First-principles data

With GGA-PBEsol, we obtain for Lu$_{2}$GeSe in R$\bar{3}$m a θ$_{D}$ from the mean sound velocity of 263.5 K.
Calculations on TaAl$_{2}$ in P6$_{4}$22 (on the lattice of TaRu2) with GGA-PBEsol yield a N(E) within ~0.2 eV of E$_{F}$ of 0.677 states/eV per atom.
Calculations on Hf$_{4}$NbCrN$_{6}$ in Amm2 with r²SCAN yield a θ$_{D}$ from the mean sound velocity of 514.9 K.
With GAM, we obtain for Ba$_{2}$CuO$_{3}$ in Immm (+3.6% biaxial strain in the (001) plane) an optical reflectance for 589 nm light of 11.60 %, a refractive index at 589 nm of 2.002, an extinction coefficient k at 589 nm of 0.214, a refractive index at 193 nm of 2.122 and an extinction coefficient k at 193 nm of 0.894.
With PET-OMat-S (machine-learned potential), we obtain for La$_{2}$FeIr$_{4}$Sn$_{3}$ in P$\bar{4}$m2 a C44 of 29.11 GPa, a ν$_{VRH}$ of 0.391, an isotropic aggregate V$_{P}$ of 3.795 km s⁻¹, a transverse elastic wave velocity in the polycrystal of 1.605 km s⁻¹ and a θ$_{D}$ from the mean sound velocity of 194.7 K.
With r2SCAN+D3(BJ), we obtain for Al$_{2}$Ga$_{2}$P$_{3}$As in P3m1 (remark: doubtful: it includes the strain energy of another functional's geometry) an enthalpy of formation of -0.58 eV atom⁻¹.
Calculations on Na$_{3}$TeF in Pm$\bar{3}$m (+0.5% biaxial strain in the (001) plane) with HSE yield a calculated minimum direct band gap of 3.335 eV, a strain energy E$_{s}$ of 0.192 meV per atom and a mean in-plane stress σ$_{∥}$ (positive = tensile) of 0.333 GPa.
With rev-vdW-DF2, we obtain for HfSe$_{2}$ in R$\bar{3}$m an average volume per atom of 25.6 Å³/atom.